Q: What does r²SCAN give for antifluorite beryllium carbide?
A: The lattice constant a is 4.321 Å, the density is 2.473 g/cm³ and the mean distance to the nearest neighbour is 1.871 Å.
In the lab, it shows a = 4.33 Å (CaF2 type) and a density of 2.42 g/cm³.

Task: estimate the GGA-PBEsol result for MgCdZn2O4 (Cm) (+1.5% uniaxial strain along [010]).
Answer: lattice constant a 12.07 Å, lattice constant b 3.376 Å, lattice constant c 5.747 Å, density 5.325 g/cm³, mean distance to the nearest neighbour 1.996 Å and shortest distance from Zn to its first shell of neighbours 1.955 Å

Q: What does PBE+D3(BJ) give for W3NbSSe7 (P3m1, trigonal)?
A: The lattice constant a is 3.297 Å, the lattice constant c is 25.27 Å, the density is 8.584 g/cm³, the mean distance to the nearest neighbour is 2.529 Å, the shortest distance from W to its first shell of neighbours is 2.430 Å and the longest distance from W to its first shell of neighbours is 2.547 Å.

Q: What does GGA-PBEsol give for In3PAsSb (Imm2)?
A: The lattice constant a is 4.363 Å, the lattice constant b is 4.364 Å, the lattice constant c is 18.45 Å, the density is 5.409 g/cm³ and the mean distance to the nearest neighbour is 2.640 Å.

Q: What does GGA-PBE give for indium niobate (InNbO4) (P21/c, monoclinic)?
A: The lattice constant a is 5.298 Å, the lattice constant b is 5.064 Å, the lattice constant c is 5.252 Å, the density is 6.447 g/cm³, the mean distance to the nearest neighbour is 2.011 Å and the β of the conventional cell is 96.63 °.

Q: What does GGA-PBE give for the Ti-Sn compound Ti5Sn3 (P63/mcm, hexagonal) ((0001)-plane biaxial strain: +1.2%)?
A: The lattice constant a is 8.174 Å, the lattice constant c is 5.418 Å, the density is 6.308 g/cm³, the mean distance to the nearest neighbour is 2.773 Å, the shortest distance from Sn to its first shell of neighbours is 2.794 Å and the longest distance from Sn to its first shell of neighbours is 3.243 Å.
In the lab, unstrained Ti5Sn3 (Mn5Si3 type, P63/mcm) shows a = 8.049 Å.

Q: What does r²SCAN give for BaPbZr2O6 (Amm2)?
A: The lattice constant a is 8.362 Å, the lattice constant b is 5.914 Å, the lattice constant c is 5.981 Å, the density is 6.994 g/cm³ and the mean distance to the nearest neighbour is 2.171 Å.

Task: estimate the r2SCAN+rVV10 result for BaScPI2 (P-6m2, hexagonal) (at a pressure of 6 GPa).
Answer: lattice constant a 4.200 Å, lattice constant c 11.23 Å, density 4.518 g/cm³, mean distance to the nearest neighbour 2.942 Å and mean distance from the Sc site to its 3 nearest neighbours 2.425 Å

Q: What does GGA-PBEsol give for a sheet of HfZrSe4?
A: The lattice constant a is 3.723 Å, the lattice constant b is 6.447 Å, the mean distance to the nearest neighbour is 2.660 Å and the height between the outermost atoms is 3.158 Å.

Q: What does GGA-PBEsol give for the scandium copper gallium oxide ScCu2GaO4 (P-3m1, trigonal)?
A: The lattice constant a is 3.086 Å, the lattice constant c is 11.38 Å, the density is 5.413 g/cm³ and the mean distance to the nearest neighbour is 1.881 Å.

Q: What does GGA-PBEsol give for the Ti-Ta-Co compound TiTa2Co9 (P4/mmm, tetragonal) (at a pressure of 5 GPa)?
A: The lattice constant a is 3.548 Å, the lattice constant c is 10.61 Å, the density is 11.68 g/cm³, the mean distance to the nearest neighbour is 2.492 Å, the shortest distance from Ta to its first shell of neighbours is 2.509 Å and the longest distance from Ta to its first shell of neighbours is 2.528 Å.

Task: estimate the r²SCAN result for AgNO3 (R3m).
Answer: lattice constant a 5.089 Å, lattice constant c 8.119 Å, density 4.647 g/cm³ and mean distance to the nearest neighbour 1.533 Å
In the lab, AgNO3 (Pbca) shows a density of 4.352 g/cm³ (given as specific gravity).

Q: What does GGA-PBE give for lithium hexafluoromanganate(IV) (Li2MnF6) (P-31c, trigonal) (+1.5% [0001] uniaxial strain)?
A: The lattice constant a is 4.987 Å, the lattice constant c is 9.151 Å, the density is 3.080 g/cm³, the mean distance to the nearest neighbour is 1.891 Å, the shortest distance from Mn to its first shell of neighbours is 1.836 Å and the longest distance from Mn to its first shell of neighbours is 1.836 Å.

Task: estimate the PBE+U result for Eu3GeSi (Cmmm, orthorhombic).
Answer: lattice constant a 11.28 Å, lattice constant b 11.34 Å and lattice constant c 4.719 Å

Q: What does GGA-PBEsol give for Mo2RhPt (Pmm2) (-1.6% biaxial strain in the (100) plane)?
A: The lattice constant a is 2.832 Å, the lattice constant b is 4.351 Å, the lattice constant c is 4.705 Å, the density is 14.03 g/cm³, the mean distance to the nearest neighbour is 2.695 Å and the shortest distance from Mo to its first shell of neighbours is 2.689 Å.

Task: estimate the PBE+D3(BJ) result for the niobium tungsten molybdenum selenide NbWMo2Se8 (Imm2, orthorhombic) ((010)-plane biaxial strain: -0.75%).
Answer: lattice constant a 3.293 Å, lattice constant b 25.31 Å, lattice constant c 5.702 Å, density 7.691 g/cm³, mean distance to the nearest neighbour 2.534 Å and shortest distance from Se to its first shell of neighbours 2.528 Å

Q: What does r²SCAN give for Sr2HfZrO6 (Fm-3m)?
A: The lattice constant a is 8.256 Å, the density is 6.385 g/cm³ and the mean distance to the nearest neighbour is 2.228 Å.

Q: What does GGA-PBEsol give for the yttrium scandium aluminum nitride YScAl2N4 (Pmm2, orthorhombic) (Pmm2-type order, 62% pairs of dissimilar atoms)?
A: The lattice constant a is 3.273 Å, the lattice constant b is 4.171 Å, the lattice constant c is 6.719 Å, the density is 4.414 g/cm³ and the mean distance to the nearest neighbour is 2.019 Å.

Task: estimate the rev-vdW-DF2 result for MoWP2I2 (P-6m2, hexagonal).
Answer: lattice constant a 3.375 Å, lattice constant c 12.36 Å, density 8.110 g/cm³ and mean distance to the nearest neighbour 2.626 Å

Q: What does GGA-PBE give for NiO (R-3m)?
A: The lattice constant a is 2.970 Å, the lattice constant c is 7.229 Å, the density is 6.738 g/cm³ and the mean distance to the nearest neighbour is 2.096 Å.
Experimentally, it has a = 4.18 Å (NaCl type, rhombohedrally distorted) and a density of 6.79 g/cm³ (trigonal, 296 K, X-ray density).

Q: What does PBE+U give for tetragonal spinel V2CoO4?
A: The lattice constant a is 6.029 Å and the lattice constant c is 8.621 Å.

Q: What does PBE+D3(BJ) give for NaSb2NbO6 (P4mm, tetragonal) (at a pressure of 2 GPa)?
A: The lattice constant a is 3.832 Å, the lattice constant c is 9.581 Å, the density is 5.374 g/cm³, the mean distance to the nearest neighbour is 2.071 Å, the longest distance from Sb to its first shell of neighbours is 2.245 Å and the change in volume is -2.381 %.

Q: What does GGA-PBE give for MnP-type platinum silicide (-0.8% [001] uniaxial strain)?
A: The lattice constant a is 5.662 Å, the lattice constant b is 3.644 Å, the lattice constant c is 5.945 Å, the density is 12.09 g/cm³, the mean distance to the nearest neighbour is 2.437 Å and the shortest distance from Si to its first shell of neighbours is 2.437 Å.
In the lab, PtSi (oP8, Pnma) shows a = 5.93 Å (on the paper's own axes). In the lab, unstrained PtSi (MnP type, Pnma) shows a density of 12.4 g/cm³.

Q: What does GGA-PBEsol give for Al2Ga4P5As (Pmm2, orthorhombic) (at a pressure of 1 GPa)?
A: The lattice constant a is 3.864 Å, the lattice constant b is 3.865 Å, the lattice constant c is 16.38 Å, the density is 3.820 g/cm³, the mean distance to the nearest neighbour is 2.360 Å and the shortest distance from Ga to its first shell of neighbours is 2.353 Å.